Task: estimate the ωB97M-V/SMD//B3LYP-D4 with no outer waters result for aqueous-phase [CaF(H$_2$O)$_7$]+ (dodecahedral, singlet).
Answer: calcium–fluorine Wiberg bond order (WBO) 0.04, lowest Wiberg index between calcium and an aqua ligand 0.04 and Ca–H₂O Wiberg bond order (highest value) 0.06